At the PBEsol on rescaled r²SCAN geometries level, an interstitial C atom in Ru (No. 194) (in 1 bar CH4 + 1 bar H2, provided no compound precipitates) (remark: the same calculation in r2SCAN missed its lab check on heats of solution) shows a common logarithm of the equilibrium C-to-host atom ratio in solid solution at 100 °C of -28.7, a common logarithm of the equilibrium C-to-host atom ratio in solid solution at 400 °C of -13.6 and a common logarithm of the equilibrium C-to-host atom ratio in solid solution at 800 °C of -6.4.

At the optB88-vdW//rev-vdW-DF2 level, the reaction cyclo[C(CHCH3)CHCHCHCH]* → cyclo[C(CHCH3)CCHCHCH]* + H* on Si-terminated NiSi2(111) (remark: not checked against measurements) shows a ΔE_rxn (species adsorbed separately) of 0.56 eV.

At the HSE06 on r²SCAN geometries level, a Zn atom (bonded to 3 O; to 4 O without the defect; 2.58 Å from the defect) at an O vacancy (charge 0; the missing O was bonded to 1 In, 1 Ga and 2 Zn; nearest metals Ga at 1.7 Å, In at 1.8 Å, Zn at 2.5 Å, Zn at 2.6 Å and Ga at 3.4 Å) in a-InGaZnO4 (cooling rate 270 K/ps) (remark: such values missed their lab check; a learned potential made the glass) shows a zinc-67 quadrupolar coupling C_Q of 59.0 MHz.

At the r²SCAN-D4/SMD//B3LYP-D4 level, the aqueous cleavage of the Ge-N bond of Ge(OH)3-NHGeH3 (a cluster model of germanium oxynitride) by H3PO4 (3 additional explicit H₂O, etchant at 1 mol L⁻¹, associative reaction path) (remark: this method missed its lab check) shows a ΔG of the reactant complex vs. separated reactants (25 °C) of -13.7 kJ/mol, a Gibbs energy of activation Δ‡G for TS1 measured from the isolated reactants (formation of the Ge-O bond, 25 °C) of -4.9 kJ/mol, a ΔG_IM relative to the sum of the isolated reactants (adduct intermediate, T = 25 °C) of -38.0 kJ/mol, a Gibbs energy at 25 °C of the second transition state, where the germanium–nitrogen bond breaks, referenced to infinitely separated reactants of 6.7 kJ/mol and a ΔG_PC relative to isolated reactants (T = 25 °C) of -45.5 kJ/mol.

According to PW6B95-D3(BJ)//ωB97X-D3(BJ), the gas-phase reaction CoCp(CO)2 + Si(OH)4 → Co(OSi(OH)3)(CO)2 + CpH (second reactant: a molecular model of a silanol, in a model with no Si-H; surface modeled: silica) (remark: not checked against measurements) has an enthalpy of activation at 298 K (triplet pathway, from separated reactants) of 92.0 kJ/mol.

According to r²SCAN+rVV10, initially bare α-quartz SiO2(0001), closed by siloxane bridges, after adsorbing 1.4 HBr per nm² (1.44 nm² cell) (remark: a rebuilt layer, which a real surface needn't reach) has an E_HOMO of the slab's top half (vs. vacuum level) of -8.07 eV and a conduction band minimum of the slab's upper half relative to vacuum of -2.03 eV.

According to HSE06-D3(BJ)//r²SCAN+rVV10, the reaction SnH4(g) → SnH3* + H* (dissociative adsorption) at the two atoms of one dimer (bare Si and bare Si) on 2×1 reconstruction of the clean Si(001) surface (2.36 nm² surface cell) (remark: not checked against measurements) has an adsorption energy before reaction (negative if bound) of -0.81 eV and an E_rxn (product vs. separated reactants) of -2.69 eV.

According to DFT (PBEsol), antisite disorder in Al4Ca (I4/mmm) (long-range order parameter 0.00, where 1 is ordered and 0 random) (remark: the lattice partly rebuilt itself on relaxing; a cell changed shape, which a film might not allow) has a shortest Ca–Ca distance of 3.21 Å, a d_min(Ca–Al) of 2.89 Å and a shortest Al–Al distance of 2.54 Å.

According to r²SCAN+rVV10, the reaction Zr* + 4 F* + Al(CH3)3(g) → ZrF3(CH3)(g) + AlF(CH3)2(g) at the added Zr atom (originally bonded to 6 F) on β-ZrF4(100) with one added ZrF4 unit (1.54 nm² cell) (remark: this method missed its lab check on which materials etch) has an overall reaction energy per atom removed of 2.25 eV.

At the PBE0-D3(BJ)//ωB97X-D3(BJ) level, the gas-phase dissociative ionization e⁻ + NMe3 → CH2NMe2 + H⁺ + 2 e⁻ (parent molecule: trimethylamine) shows a thermodynamic threshold energy at 0 K of 17.36 eV.

According to r2SCAN meta-GGA, an In atom (neighbours O at 2.06, 2.09, 2.09, 2.11 and 2.17 Å; nearest metal Ga at 2.99 Å; 3.77 Å from the defect) at interstitial H (charge 0; as H on metal; nearest metals Zn at 1.7 Å, Zn at 1.8 Å, In at 2.9 Å, In at 3.3 Å and In at 3.5 Å) in amorphous In-Ga-Zn oxide (In:Ga:Zn = 2:1:2) (remark: a learned potential made the glass; the structure isn't a minimum in HSE06; this method's Ga and In couplings were 30 to 70% too small in two measured radicals; the isotropic part lacks core polarization; this form is never the stable one in HSE06) has an isotropic hyperfine interaction with the indium-115 nucleus of -76.2 MHz, a ¹¹⁵In hyperfine coupling tensor principal component (smallest in magnitude) of -72.3 MHz, a ¹¹⁵In hyperfine interaction along the principal axis of second-strongest coupling of -76.7 MHz and a largest-magnitude principal value of the ¹¹⁵In hyperfine tensor of -79.7 MHz.

According to r²SCAN+rVV10, O-deficient, Gd-doped monoclinic Hf0.5Zr0.5O2 (P21/c), 12.5% of cation sites holding Gd and 3.12% of O sites empty for charge neutrality (in-plane cell vectors of the polar phase's (001) plane scaled by +2% biaxial strain, own orientation of lowest energy, one special quasi-random Hf14Zr14Gd4O62 cell) has an average Z*_Born(Gd) of 3.99 e, an average Z*_Born(Hf) of 5.12 e, an average Z*_Born(Zr) of 5.19 e and an average Z*_Born(O) of -2.59 e.

At the PBE0-D3(BJ)//ωB97X-D3(BJ) level, the gas-phase dissociative ionization e⁻ + 4-MeC6H4NH2 → C7H8N⁺ (SMILES Cc1ccc([NH])cc1) + H + 2 e⁻ (parent molecule: 4-methylaniline) shows a thermodynamic threshold energy at 0 K of 11.38 eV.

According to rev-vdW-DF2//r²SCAN+rVV10, the reaction SiH3(NiPr2) → SiH3* + NiPr2* (SiH3(NiPr2) = (diisopropylamino)silane) at a full inhibitor layer of butanethiol (bound by BuSH → C4H9S* + ½ H2; 5.9 per nm²), less one molecule per cell, on clean Mo(110) (1.54 nm² supercell) (remark: not checked against measurements; from a constrained structure, not a true saddle; the inhibitors move aside, over an unknown barrier) has a ΔE_TS (vs. separated reactants) of 2.33 eV, a transition-state energy relative to the adsorbed state of 2.76 eV and a ΔE_TS, inhibited minus uninhibited surface, each at its best site of 4.70 eV.

According to r²SCAN+rVV10, the band of the bend of GeH bonded to two Ge and Si (2 modes per cell) at the reacting site after the step Si-H* + Hf(NMe2)4 → Si-Hf(NMe2)3* + HNMe2 on H-terminated Si0.5Ge0.5(100)-(2×1) (one H per dimer atom) (cell area 1.2 nm²) (remark: one random arrangement of the alloy; the product may have lower forms) has an intensity-weighted band centre (harmonic) of 587 cm^-1 and a vibrational wavenumber in the harmonic approximation with hydrogen exchanged for deuterium of 422 cm^-1.

According to r²SCAN+rVV10, a Si atom (in C3H9Si; bonded to 3 C, and to O of the surface) of the adsorbed product of the step O-H* + SiMe3(NMe2) → O-SiMe3* + HNMe2 on GaN(0001), with OH on three in four of the top Ga atoms and H2O on the rest (coverage 0.95 per nm²) (remark: the slab has an unscreened polarization field; the surface is metastable, as it has a lower form; the product may have lower forms) has a shortest Si-C bond distance of 1.86 Å, a maximum Si–C bond length of 1.88 Å, a Si(adsorbate)-O(surface) bond distance of 1.64 Å and a height along the surface normal, measured from the adsorbate-free slab's topmost heavy atom of 1.7 Å.

According to DFT-LDA, Er-doped rocksalt GaN with 4.17% of the cation sites substituted (fully relaxed Ga46Er2N48 supercell, one special quasi-random structure) (remark: the same calculation in r2SCAN+rVV10 missed its lab check) has an energy referenced to the wurtzite polymorph of 803.3 meV per formula unit.

At the PBEsol + Boltzmann transport with a constant relaxation time level, BaPd5 (P6/mmm) (r2SCAN structure) (remark: the same calculation in r2SCAN missed its lab check on Hall coefficients for a constant mean free path; a component's sign depends on the scattering that is assumed) shows an ordinary Hall coefficient for B ∥ a and ω_cτ ≪ 1 at 295 K (R_H < 0 for electrons) of -0.481 ×10⁻¹⁰ m³/C, a low-field ordinary Hall coeff. (295 K, B ∥ c, n-type negative) of 1.92 ×10⁻¹⁰ m³/C and an ordinary R_H at 295 K (low-field limit, directional average, negative if electron-like) of 0.318 ×10⁻¹⁰ m³/C.

At the r2SCAN meta-GGA level, a P substitutional on O in wurtzite OZn (No. 186) (q = -1) shows a mean QTAIM charge q(Zn) of 4 atoms 2.2 Å from the centre of the defect of 1.05 e, a Bader charge of one Zn atom 3.1 Å from the defect center of 1.28 e, a mean QTAIM charge q(O) of 3 atoms 3.3 Å from the centre of the defect of -1.28 e and a mean QTAIM charge q(O) of 7 atoms 3.4 Å from the centre of the defect of -1.27 e.

At the PBE0-D3(BJ) level, the gas-phase reaction Al(OMe)3 + NH3 → Al(NH2)(OMe)2 + MeOH shows a magnitude of the imaginary frequency at the transition state of 922 cm^-1, a transition-state N-H bond length (bond being broken) of 1.411 Å, a transition-state Al-O bond length (bond being broken) of 1.881 Å, an O···H separation in the TS structure for the nascent bond of 1.143 Å and an Al···N separation in the TS structure for the nascent bond of 1.898 Å.

At the HSE06//r²SCAN+rVV10 level, amorphous HfO2, initial OH coverage 6.7 nm⁻², adsorbed HF amount 0.8 nm⁻² (1.20 nm² surface cell) (remark: a rebuilt layer, which a real surface needn't reach; one patch of a glass that a learned potential made) shows a vacuum potential energy step change from the unmodified surface, relative to the deep-slab potential of -0.17 eV.

At the ωB97M-V//ωB97X-D3(BJ) level, gaseous HfCl2(OH)2 (name: dichlorodihydroxohafnium) (remark: not checked against measurements) shows an IP_vert of 11.37 eV, an adiabatic ionization energy (AIE) of 10.68 eV, an electron affinity (adiabatic) of 0.20 eV and an anion vertical detachment energy of 2.09 eV.

According to scalar-relativistic r²SCAN, an isolated pair of neutral Na and Ga atoms (lowest electronic state found, the interaction energy over the bare nuclei's repulsion) (remark: not checked against measurements) has a screening function χ at an internuclear separation of 1 Å of 0.0111, a screening function χ at an internuclear separation of 1.1 Å of 0.00775, a screening function χ at an internuclear separation of 1.2 Å of 0.00556, a screening function χ at an internuclear separation of 1.3 Å of 0.00409, a screening function χ at an internuclear separation of 1.4 Å of 0.00307 and a screening function χ at an internuclear separation of 1.5 Å of 0.00233.

At the B3LYP-D4/C-PCM level, the second intermediate in the aqueous cleavage of the Ge-O bond of GeH3-OH by HF (3 further explicit waters, etchant at 1 mol/L, associative path; at this point: adduct) shows a Ge(central)–O(leaving) bond length of 2.339 Å, a new Ge–F bond length of 1.900 Å and a ∠(new bond, bond to LG) of 177 deg.